DFT results

## Y₂CuAl in Fm3̄m, cubic
HSE06 results
calculated bandgap: 0.00 eV

## Rh3ZnGa2 in P4/mmm
LDA results
calculated bandgap: 0.00 eV

## Sr₃S₂Te in P3̄m1, trigonal
r2SCANh results
calculated bandgap: 2.33 eV

## Cd3Hg2Zn2Se7 in R3m
HSE06 results
calculated bandgap: 0.84 eV

## SrSnS₃ in C2/m, monoclinic
PBEsol results
calculated bandgap: 0.45 eV

## Co₃SiAl₂ in P4/mmm, tetragonal
HSE12 results
calculated bandgap: 0.00 eV

## SrCuSbF in P4/nmm, tetragonal
r2SCAN results
calculated bandgap: 0.00 eV

## MnCo₃Ga₄ in P4/mmm, tetragonal, uniaxial [001] strain of +2%
PBEsol results
calculated bandgap: 0.00 eV

## MgNiO₂ in Pmmm, orthorhombic
PBEsol results
calculated bandgap: 0.77 eV

## MnCu in P4/mmm, tetragonal, constrained to the MnPd lattice
PBEsol+SOC results
calculated bandgap: 0.00 eV

## MgYAlSi₂ in P3m1, trigonal
HSE03 results
calculated bandgap: 0.00 eV

## LiRhS2 in R-3m
TPSSh results
calculated bandgap: 1.72 eV